Calculated properties

DFT (r2SCAN) run on Zn5Co3 (Cmmm) finished: Re(ε) at 633 nm = 1.3, imaginary part of the relative permittivity at 633 nm = 13